Calculated properties

ordered In0.25Ga0.75P [P3m1] was studied in r²SCAN, where its lowest optical phonon at the zone centre (negative if imaginary) equals 54.28 cm⁻¹.
Within PBEsol, Cu1 Ga1 S1 Se1 [Cc] is found to have a longitudinal speed of sound in a polycrystal of 4.915 km/s, a transverse speed of sound in a polycrystal of 2.578 km/s and an elastic Debye temperature of 317.2 K.
Au1 La1 Sb1 [P63mc] was studied in LDA, where its density of states within about 0.2 eV of the Fermi level equals 0.556 states/eV per atom.
Within r²SCAN, Bi1 Ca1 I6 K1 [P312] is found to have a mean electron mass of 1.06 m_e.
Ni2 Pd1 Sn4 [R-3m] (under 4 GPa pressure) was studied in HSE12, where its density of states within about 0.2 eV of the Fermi level equals 0.241 states/eV per atom.
zinc-blende gallium antimonide (under 4 GPa pressure) was studied in LDA, where its theoretical smallest direct gap equals 0.539 eV. When GaSb (zinc blende, F-43m) at ambient pressure is measured, the band gap is 0.73 eV (300 K, direct).
Ge1 Na2 S3 Se1 Zn1 [Cm] was studied in PBEsol, where its volume equals 21.8 Å³/atom.
As3 Cd1 In2 P1 Si1 [Cm] was studied in r²SCAN, where its mean electron mass equals 0.06 m_e.
Cl1 Na2 O6 Sc1 [R-3] was studied in r²SCAN (remark: doubtful: two programs disagree under PBEsol), where its mean electron mass equals 0.80 m_e.
Within CAM-B3LYP, Cs1 In1 O2 [R-3m] is found to have a theoretical smallest direct gap of 6.631 eV.
Within r²SCAN, ordered Pd2Ge0.5Si0.5 [P4mm] is found to have a resistivity times mean free path, ρλ (along c) of 39.09 10⁻¹⁶ Ω m².
F2 O6 P2 Te1 [P-3] was studied in HSE06+D3, where its theoretical band gap equals 5.14 eV.
Ag2 B2 Se1 Te3 [C2] was studied in TPSS, where its energy of formation equals 0.17 eV/atom.
Within PBEsol, silver aluminium sulfide [P3m1] (applied [0001]–[11-20] shear of +3.38%) is found to have an energy relative to the unstrained cell of 1.531 meV/atom and a shear stress of 0.813 GPa.
Within PET-OMat-S (machine-learned potential), K1 Rb1 S5 [Cm] is found to have a volume of 34.0 Å³/atom.
Within PBEsol+D3(BJ), RbPN2 [Fd-3m] is found to have a theoretical smallest direct gap of 2.924 eV.